* Al₃La₃N₂O₆ (Cm), neutral Al monovacancy (3-fold site), 28-atom host supercell: GGA-PBEsol mean radial displacement of the defect's first coordination shell (positive outward) 0.106 Å, largest host-atom relaxation distance 1.696 Å
* ordered Ta₀.₅Nb₀.₅C (R-3m), neutral Ta-on-Nb antisite, 28-atom host supercell: GGA-PBE mean radial displacement of the defect's first coordination shell (positive outward) -0.016 Å, largest host-atom relaxation distance 0.019 Å
* CdMg₃Se₆Zn₂ (P3m1), neutral Mg-on-Zn antisite (site 2 of 2), 36-atom host supercell: r²SCAN mean radial displacement of the defect's first coordination shell (positive outward) 0.084 Å, largest host-atom relaxation distance 0.089 Å
* Al₃Ga₂InN₆ (P3m1), neutral Ga monovacancy (site 1 of 2), 36-atom host supercell: GGA-PBEsol mean radial displacement of the defect's first coordination shell (positive outward) 0.240 Å, largest host-atom relaxation distance 0.241 Å
* Si5C3Ge2 (Cm), neutral Ge-on-Si antisite (site 1 of 5), 30-atom cell: r²SCAN mean radial displacement of the defect's first coordination shell (positive outward) 0.082 Å, largest host-atom relaxation distance 0.083 Å
* Si2CGe (P3m1), neutral C-on-Si antisite (3-fold site), 36-atom cell: GGA-PBEsol mean radial displacement of the defect's first coordination shell (positive outward) -0.279 Å, largest host-atom relaxation distance 0.686 Å
* ordered PbS₀.₅Se₀.₅ (P4/nmm), neutral S monovacancy, 32-atom host supercell: rev-vdW-DF2 mean radial displacement of the defect's first coordination shell (positive outward) -0.072 Å, largest host-atom relaxation distance 0.364 Å
* C₂NTa₆ (P312), neutral C monovacancy (site 2 of 2), 27-atom host supercell: r²SCAN mean radial displacement of the defect's first coordination shell (positive outward) 0.011 Å, largest host-atom relaxation distance 0.035 Å
* MgZnO2 (P3m1), neutral O vacancy (next to 4 Mg), 32-atom cell: GGA-PBEsol mean radial displacement of the defect's first coordination shell (positive outward) 0.014 Å, largest host-atom relaxation distance 0.037 Å
* α-Si3N4 (P31c), neutral N vacancy (site 1 of 4), 28-atom cell: GGA-PBEsol mean radial displacement of the defect's first coordination shell (positive outward) -0.053 Å, largest host-atom relaxation distance 0.200 Å
* IrRu (P4/mmm), neutral Ir monovacancy, 32-atom host supercell: GGA-PBE mean radial displacement of the defect's first coordination shell (positive outward) -0.025 Å, largest host-atom relaxation distance 0.035 Å
* ordered Ga₁.₅Al₀.₅O₃ (Cm), neutral O monovacancy (site 3 of 6), 40-atom host supercell: GGA-PBE mean radial displacement of the defect's first coordination shell (positive outward) -0.011 Å, largest host-atom relaxation distance 0.313 Å